{"compound": "a-Al0.6Y0.4O1.5/GaN interface", "method": "r2SCAN with hybrid band edges", "remark": "a learned potential made the glass", "ΔEv (semiconductor relative to the insulator) [eV]": 1.436}